Computed values

hybrid DFT (HSE06) predicts that a La_Hf-N_O pair in monoclinic hafnium(IV) oxide (charge -1, spin 1/2, on the O site with 4 Hf at a mean 2.20 Å, about C1 symmetry, nucleus: Hf with 6 O at 2.05 to 2.24 Å and 1 N at 2.24 Å, 2.24 Å from the atom with the most spin) (remark: this charge is never the stable one; the isotropic part lacks core polarization) has a principal ¹⁷⁷Hf hyperfine value (smallest in size) of -16.7 MHz, a principal ¹⁷⁷Hf hyperfine value (middle in size) of -17.4 MHz and a principal ¹⁷⁷Hf hyperfine value (largest in size) of -19.8 MHz.
DFT (r2SCAN) predicts that the Pd_W defect in tungsten hemicarbide (W2C) in P-31m has a Bader charge of Pd of -0.16 e, a magnetic moment of Pd of 0 μB, a relaxation volume of 1.4 Å³ and a shortest Pd-C distance of 2.12 Å.
r2SCAN+rVV10 gives the band of the Si-Cl stretch of Cl bonded to Si (one mode per cell) at the reacting site after the step SiH3Cl(g) → SiH2Cl* + H* (at neighbouring atoms of two dimers in one row (bare Si and bare Ge)) on silicon (001) (clean, 2x1 reconstruction) (2.4 nm² cell) (remark: not checked against measurements; the product may have lower forms) an infrared intensity (per cell, field normal to the surface) of 14 km/mol.
HSE06 on r2SCAN geometries predicts that an In atom (bonded to 6 O; to 5 O without the defect; 3.84 Å from the defect) at an O vacancy holding one H (charge -1; as H on metal; the missing O was bonded to 1 In and 2 Ga; nearest metals Ga at 1.8 Å, Ga at 2.0 Å, In at 2.4 Å, Ga at 2.8 Å and In at 3.1 Å) in amorphous ternary oxide containing indium and gallium in a mole ratio of 2 to 1 (remark: such values missed their lab check, which had only other elements; a learned potential made the glass; it may ionize in a larger cell; metals trap two of the electrons, and in HSE06 such forms are almost never as stable as charge +1) has a quadrupole coupling C_Q of ¹¹⁵In of 321 MHz.
r2SCAN+rVV10 gives a top Ti atom (originally bonded to 5 O) carrying 3 SCH3 (the surface has 3 H on its O atoms) on bare rutile TiO2(110) (1.15 nm² cell) (remark: a state may be metastable; sensitive to the slab's thickness) a Bader charge of the Ti atom of 2.07 e, a total Bader charge of the ligands of -1.35 e, an outward displacement of the Ti atom of 2.36 Å, a length of the Ti atom's shortest bond to the surface of 1.90 Å and a number of the Ti atom's remaining bonds to the surface of 3.
RPBE ΔSCF on r2SCAN+rVV10 geometries gives a surface W atom (bonded to 10 W, and to Si of the adsorbate; level with the adsorbate-free surface's top heavy atom; one of 2 alike) beside the adsorbed product of the step SiH2* → SiH* + H* (earlier: SiH4 dissociates at its bond to H, then the fragment gives H to the face) on clean W(110) surface (coverage 0.88 per nm²) (remark: its lab check passed, but had no case like this; the product may have lower forms) a core-level W 4f7/2 binding energy (from the Fermi level, calibrated to one measured line) of 31.04 eV and a core-level W 4f7/2 binding-energy shift (relative to the substrate's own line) of -0.35 eV.
HSE06 on r2SCAN+rVV10 geometries predicts that polar orthorhombic (Pca21) ZrO2 with La on 6.25% of the cation sites and compensating vacancies on 1.56% of the O sites ((001) film at 0% biaxial strain, one quasi-random Zr30La2O63 cell, uniform polarization reversal with the polar and spacer layers swapping roles) has a theoretical band gap (at the transition state) of 5.11 eV.
optB88-vdW//rev-vdW-DF2 gives the reaction NH* + O* → OH* + N* on Sc/Si-terminated ScSi(010) (axes c < a < b) (remark: not checked against measurements) a reaction energy (each species adsorbed separately) of 0.13 eV.
DFT (r2SCAN) predicts that wurtzite AlN with Be on 16.7% of the cation sites and Si on 16.7% of the cation sites (stress-free, one quasi-random Al32Be8Si8N48 cell, uniform polarization reversal through the layered hexagonal structure) (remark: the same calculation in r2SCAN+rVV10 missed its lab check; real films switch at far lower fields) has an intrinsic coercive field from the path's steepest slope (forward) of 36.1 MV/cm and an intrinsic coercive field from the path's steepest slope (backward) of 36.7 MV/cm.
harmonic transition-state theory on RPBE//rev-vdW-DF2 gives the reaction Ni(iPr-dad)2* → Ni(iPr-dad)* + iPr-dad* on Ni/Si-terminated NiSi(111) precovered with 3.9 Cl per nm² (1.54 nm² cell, iPr-dad: 1,4-diisopropyl-1,4-diazabutadiene) (remark: the search may have missed a lower arrangement of the layer; may be too fast, as any rise to the separated fragments isn't counted) a log10 of the reaction probability per collision from the gas (300 °C, if the layer doesn't block it) of -22.7.
r2SCAN molecular dynamics predicts that the recoil ejection of O from the surface of bare RuO2(110) (kick along the outward normal to the O atom, which has 2 O-Ru bonds to the surface and is outermost, 1.18 nm² cell at 0 K, one trajectory after a recoil of 6.021 eV) has a gain in potential energy (at 6.6 fs) of 1.52 eV, a gain in potential energy (at 14.87 fs) of 3.43 eV, a gain in potential energy (at 26.24 fs) of 4.70 eV, a gain in potential energy (at 39.36 fs) of 5.22 eV and a gain in potential energy (at 60.36 fs) of 5.51 eV.
DFT (r2SCAN) predicts that an additional magnesium atom in the amorphous Ru80P20 matrix (relaxed from the largest voids, mean over sites) (remark: not checked against measurements; a learned potential made the glass) has a solution energy (against bulk Mg) of 0.51 eV.
r2SCAN on r2SCAN+rVV10 geometries predicts that the adsorbed product of the step O-H* + SiH3(NiPr2) → O-SiH3* + HNiPr2 on hydroxylated (111) surface of bixbyite-type Y2O3 with a bridging OH coverage of 3.1 nm⁻² (coverage 0.52 per nm²) (remark: the product may have lower forms) has a shift of the vacuum level by the adsorbate (relative to the adsorbate-free surface) of 0.23 eV.
binary-encounter-Bethe (BEB) theory on G0W0 levels//ωB97X-D3(BJ) gives gaseous IrCl(CO) (name: carbonylchloroiridium) (remark: not checked against measurements) a peak total electron-impact ionization cross section of 12.8 Å² and an electron energy at the peak of the ionization cross section of 75 eV.
r2SCAN molecular dynamics gives one impact of a neutral 35 eV Ar atom on restructured bare β-Si3N4(0001) surface (incident along the normal, aimed at a point 0.1 Å from the middle of the widest gap between the top atoms, on a line that passes 0.24 Å from N 1.7 Å below the top and 1.54 Å from Si 1.9 Å below the top, slab at 0 K, depths below the host's highest atom, negative above it) (remark: one trajectory, not a mean) a depth of the projectile (at 48.2 fs) of 1.45 Å, a depth of the projectile (at 90 fs) of 1.43 Å, a depth of the projectile (at 162.4 fs) of 0.32 Å, a depth of the projectile (at 184.4 fs) of -0.33 Å, a depth of the projectile (at 200.2 fs) of -0.96 Å and a depth of the projectile (at 229.6 fs) of -2.24 Å.
DFT (r2SCAN) gives F-43m AlAs containing 6.8×10²⁰ cm⁻³ of Se_As defects (3.12% of As sites) (periodic array of neutral dopants, at the undoped r2SCAN lattice) (remark: the same calculation in HSE06 missed its lab check) a change from spin-orbit coupling in the optical effective mass (undoped host with as many electrons in rigid bands) of 0.0 %.
DFT (r2SCAN) gives the Pd_i defect in wurtzite beryllium monoxide in P6_3mc a Bader charge of the Pd atom (defect charge -4) of -2.94 e.
r2SCAN ΔSCF on r2SCAN+rVV10 geometries predicts that a C atom (bonded to H, 2 C and Ru, and to Zr of the surface) of intact adsorbed Ru(EtCp)2 on ZrO2(-111) (monoclinic, hydroxylated, bridging OH at 4.5 nm⁻²) (coverage 0.75 per nm²) (remark: its lab check passed, but had no case like this) has a core-level C 1s binding energy (from the vacuum level of the adsorbate-free surface, calibrated to one measured line) of 289.18 eV.
DFT (PBEsol) predicts that the isolated Ni adatom on Os(0001) at an A step (square microfacet) has an energy at the step's foot relative to the terrace of -1.097 eV.
HSE06 ΔSCF on r2SCAN geometries gives an In atom (neighbours O at 2.11, 2.15, 2.17, 2.28 and 2.31 Å; H at 1.77 Å; nearest metal Ga at 3.04 Å; 1.77 Å from the defect) at interstitial H (charge -1; as H on metal; nearest metals In at 1.8 Å, In at 2.1 Å, Ga at 2.7 Å, In at 3.2 Å and Ga at 3.4 Å) in amorphous ternary oxide containing indium and gallium in a mole ratio of 1 to 1 (remark: not checked against measurements; a learned potential made the glass; usually not the lowest form at this charge; includes a lasting rearrangement of the glass; without the cell's charged background, about 0.2 eV higher per unit of positive charge) a core-level In 3d binding-energy shift (relative to its element's mean in the defect-free film) of -0.48 eV.
LAK + Landauer transport gives S solute at a symmetric Σ11 (113)/[1-10] tilt boundary in BCC Mo (interstitial, 3.04 solute atoms per nm²) (remark: the same calculation in r2SCAN missed its lab check on pure metals' clean boundaries; the solute changed the boundary's structure; may not be converged) a specific resistance added to the clean boundary's of 0.37 fΩ m², a specific resistance of 1.28 fΩ m², a mean electron reflection probability of 60.1 % and a Landauer conductance per area of 0.4694 ×10¹⁵ S/m².
binary-encounter-Bethe (BEB) theory on G0W0 levels//ωB97X-D3(BJ) predicts that gaseous Ta(SiMe3)F4 (name: tetrafluoro(trimethylsilyl)tantalum) (remark: not checked against measurements) has a total electron-impact ionization cross section at 10 eV of 0.0538 Å², a total electron-impact ionization cross section at 12 eV of 0.470 Å², a total electron-impact ionization cross section at 15 eV of 1.72 Å², a total electron-impact ionization cross section at 20 eV of 6.12 Å², a total electron-impact ionization cross section at 30 eV of 13.0 Å² and a total electron-impact ionization cross section at 50 eV of 19.0 Å².
HSE06 on r2SCAN geometries predicts that an O atom (bonded to 2 Ga and 2 Zn; 3.89 Å from the defect) at an O vacancy with one H 2.0 Å away (charge -1; as H on metal; the missing O was bonded to 3 Ga; the metals nearest to the vacant site are Ga at 1.2 Å, Ga at 1.5 Å, Ga at 2.9 Å, Ga at 3.3 Å and Ga at 3.5 Å) in amorphous ternary oxide containing gallium and zinc in a mole ratio of 5 to 1 (remark: such values missed their lab check; a learned potential made the glass; metals trap two of the electrons; includes a lasting rearrangement of the glass) has a quadrupole coupling C_Q of ¹⁷O of 4.63 MHz.
PBEsol on HSE06 geometries predicts that an O vacancy (charge -2; 5.2 Å into the amorphous Al2O3 from the interface; nearest its centre are Al at 1.6 Å, Al at 1.8 Å and Al at 2.2 Å) in a stack of amorphous Al2O3 on amorphous SiO2 (remark: atoms' shifts narrowly missed their lab check; one small model of the interface) has an initial-state Al 2p binding-energy shift caused by the defect (one atom 3.2 Å from the defect's centre) of -0.63 eV, an initial-state Al 2p binding-energy shift caused by the defect (one atom 3.3 Å from the defect's centre) of -0.54 eV, an initial-state O 1s binding-energy shift caused by the defect (one atom 3.4 Å from the defect's centre) of -0.87 eV and an initial-state O 1s binding-energy shift caused by the defect (one atom 3.5 Å from the defect's centre) of -1.22 eV.